Simulation summary

1. MoF4 (Fdd2): r²SCAN+U largest atomic moment 0.99 μB, magnetisation 0.00 T, lead of parallel spins over the best other order -21 meV per magnetic atom
2. BaSnGe (Pnma): r2SCAN energy of formation -0.59 eV/atom
3. SnSb5Te4 (I4/mmm): r²SCAN+rVV10 density 6.74 g/cm³, energy above competing phases 126 meV/atom, cohesive energy 2.74 eV/atom, states at Fermi level 0.55 per eV per atom
4. BiPtSe (P213): r²SCAN+rVV10 bulk modulus 106 GPa
5. Zn3Cu3Nd2Ge3 (P-62m), (10-10) slab: r2SCAN (remark: perhaps lowered by a distortion) surface energy 1.06 J/m2
6. Bi2O2Te (I4/mmm): BSE on r²SCAN linear dichroism of the O K edge 0.28 Mb, depth of the O K edge's first peak under the conduction band by the Bethe-Salpeter equation -1.6 eV
7. MnCoPb2O6 (R3): r²SCAN+U bulk modulus 128 GPa
8. selenium dioxide (SeO2) (P42/mbc): HSE06, on the structure from r²SCAN+rVV10, of the electrons alone, at long wavelengths birefringence in HSE06 0.213, refractive index in HSE06 1.930; vs measured: size of the birefringence = 0.03 (at 589 nm), refractive index = 1.76 (at 589 nm)